First-principles data

## fluorinated rutile SnO2(110) slab with 4.7 singly coordinated and 4.7 bridge-bonded F atoms per nm² of surface, surface Sn atom (bonded to 5 O, and to O of the adsorbate; 1.9 Å below the adsorbate-free surface's top heavy atom) beside reacted MoO2Cl2 (turned into Cl2FMoO2 (with F from the slab, on F and Sn)), coverage 0.78 per nm²
PBEsol ΔSCF on r2SCAN+rVV10 geometries results
remark: its lab check passed, but had no case like this; other products may be lower
binding energy offset of the tin 3d5/2 photoemission peak from the substrate's own peak: -0.16 eV

## C (Fd-3m), Ca on C's site, neutral, 1e20 defects/cm³
HSE06 (partly with r2SCAN force constants) + T-matrix and Boltzmann transport results
remark: the same calculation in r2SCAN missed its lab check; rough, as its electronic state depends on the k-points
phonon thermal conductivity at room temperature with the defect's mass mismatch but unchanged force constants: 910 W/mK
phonon thermal conductivity at room temperature with defect-induced force-constant changes but no mass difference: 670 W/mK

## 4H-SiC (P6_3mc), Mg_{Si}–B_{C} pair, 4H polytype, charge -2, spin 1/2, on the quasi-cubic site of C and the quasi-cubic site of Si, about C3v symmetry, nucleus: C with 3 Si at 1.81 to 1.82 Å and 1 Mg at 2.07 Å, 3.43 Å from the atom with the most spin, mean of 3 alike
r2SCAN on HSE06 geometries results
remark: in a test radical the isotropic part was over 25% off the all-electron value
¹³C isotropic hyperfine parameter a_iso: 12.8 MHz
axial component b of the carbon-13 hyperfine tensor (A∥ = a + 2b): 2.68 MHz

## (100) silicon with a 2×1 dimer reconstruction and every dimer atom singly H-terminated, etch step Br2(g) → Br (on a further Si) + Br (on a further Si), with the surface's Si-Si parted, and Si-H formed (the first reaction of Br2 near the Si-Si back bond of (*Si)SiBr3; once the site has reacted with 2 HBr), 1.18 nm² cell
r2SCAN+rVV10 results
remark: so low a frequency is only rough
lower bound on the imaginary frequency of the transition state: 40 cm^-1

## bare (100)-oriented germanium surface with asymmetric dimers in a primitive (2×2) pattern, N atom (bonded to H, N and C) of intact adsorbed benzotriazole, coverage 0.78 per nm²
r2SCAN+rVV10 results
nitrogen–hydrogen bond length: 1.03 Å
bond distance R(N–N): 1.32 Å
nitrogen–carbon bond length: 1.36 Å
height z (z = 0 at the top heavy atom of the adsorbate-free surface): 2.0 Å

## polar o-HfO2 co-doped on the cation sublattice with Sr (6.25%) and Mo (6.25%), stress-free, one quasi-random Hf28Sr2Mo2O64 cell, uniform polarization reversal with the polar and spacer layers swapping roles
PBEsol results
remark: not checked against measurements
polarization switching barrier: 34.6 meV per formula unit
energy difference between the reversed and initial states at fixed dopant positions: -6.0 meV per formula unit
half the switched polarization along c: 52.7 μC cm⁻²

## V_O in amorphous In-Ga-Zn-O (In:Ga:Zn = 5:1:3 at. ratio), Fermi level at the conduction band minimum, against ½O2
HISS results
remark: a learned potential made the glass; not checked against measurements
standard deviation among samples of the sum E_f(most stable site) + long-range E_m, charge +2: 0.29 eV

## amorphous indium gallium oxide with an atomic In:Ga ratio of 1:1, 11 O atoms (those within 4 Å of the defect) at interstitial H (charge -1; as H on metal; nearest metals Ga at 1.7 Å, In at 1.8 Å, Ga at 2.7 Å, In at 3.1 Å and Ga at 3.3 Å)
r2SCAN results
remark: not checked against measurements; a learned potential made the glass; usually not the lowest form at this charge; includes a lasting rearrangement of the glass; without the cell's charged background, about 0.2 eV higher per unit of positive charge
average defect-induced change in the initial-state O 1s binding energy of the same atoms: 0.16 eV